crystal & case & theory & remark & shortest bond length Si-Si [Å] & longest bond length Si-Si [Å] & bond length Si-S (to the adsorbate) [Å] \\
\hline
clean (100) surface of silicon with p(2×2) ordering of buckled dimers & surface Si atom (bonded to 3 Si, and to S of the adsorbate; 0.3 Å below the adsorbate-free surface's top heavy atom) beside reacted EtSH (split into C2H5S (on Si) and H (on Si)), θ = 0.85 nm⁻² & r2SCAN+rVV10 & other products may be lower & 2.35 & 2.41 & 2.14 \\